Calculated properties

Formula  Space group  Theory  Result
CaYMo2O8  I-4  r2SCAN+U shifted to the HSE06 gap  real part of the refractive index at 589 nm with the electric field perpendicular to c 2.18; real part of the refractive index for E ∥ c at 589 nm 1.98
BaBS3  P1  r2SCAN+rVV10 shifted to the HSE06 gap  refractive index at 19° from [001] at a wavelength of 589 nm 2.08; n (λ = 589 nm, E at 55° to a) 2.32; refractive index at 589 nm for light polarized at 18° to b 2.36
K3CuCl5  Ibam  r2SCAN+rVV10 shifted to the HSE06 gap  n (E ∥ a, λ = 589 nm) 1.76; refractive index at 589 nm for light polarized along b 1.75; real part of the refractive index for E ∥ c at 589 nm 1.84
Na2SrOsO5  Immm  r2SCAN shifted to the HSE06 gap  n (E ∥ a, λ = 589 nm) 3.65; refractive index at 589 nm for light polarized along b 2.57; real part of the refractive index for E ∥ c at 589 nm 2.24
InO2H  Pnnm  r2SCAN shifted to the HSE06 gap  n (E ∥ a, λ = 589 nm) 1.96; refractive index at 589 nm for light polarized along b 1.94; real part of the refractive index for E ∥ c at 589 nm 1.93
Cs2CdCrBr6  I4/mmm  r2SCAN+U+rVV10 shifted to the HSE06 gap  real part of the refractive index at 589 nm with the electric field perpendicular to c 2.09; real part of the refractive index for E ∥ c at 589 nm 2.92
FrNH2  P21/m  r2SCAN shifted to the HSE06 gap  refractive index at 589 nm for light polarized along b 1.70; refractive index at 38° from [001] at a wavelength of 589 nm 1.74; n (λ = 589 nm, E at 26° to a) 1.82
Li2NpSbTe4  P2/m  r2SCAN+rVV10 shifted to the HSE06 gap  refractive index along a* (λ = 589 nm) 3.96; refractive index at 589 nm for light polarized along b 4.30; real part of the refractive index for E ∥ c at 589 nm 4.40